- HfTaAu (P4/nmm): DFT (r2SCAN) magnetic moment per atom 0.00 μB per atom
- CuAlGeSiAs4 (I-4): hybrid DFT (HSE06) calculated band gap 1.29 eV
- LiBa2Mg2Ga5N8 (Pm): DFT (r2SCAN) average volume per atom 13.1 Å3/atom
- Hf(CN2)2 (Pnnm): DD-r2SCANH with spin-orbit coupling lowest direct band-to-band transition energy minus band gap in DD-r2SCANH 0.11 eV
- BaIn2Te4 (Cccm): r2SCAN+rVV10 average volume per atom 37.8 Å3/atom
- ZrGe (Cmcm): DFT (r2SCAN) shear elastic modulus 72 GPa, Young's modulus of elasticity 182 GPa
- Fe5Al3 (Im-3m): r2SCAN, with independent particles imaginary part of the film's refractive index at 248 nm 1.74, 248 nm refractive index (RI) of the film 1.80
- Hf3As2Se9 (P31m): r2SCAN+D4 bulk modulus B_0 22 GPa
- RhPtSi (P4/nmm): DFT (r2SCAN) average volume per atom 14.8 Å3/atom
- CaMo3O6 (Cm): DFT (r2SCAN) maximum local magnetic moment 0.54 Bohr magnetons, J_s 0.00 T
- Zn2BeSe2Br2 (P-4m2): G0W0 with spin-orbit coupling calculated band gap 4.72 eV
- Mo4ReN3 (P3m1): Meep, on r2SCAN extinction ratio of the wire-grid polariser at a wavelength of 365 nm 49.9 dB, transmittance of the wire-grid polariser at a wavelength of 365 nm 59 %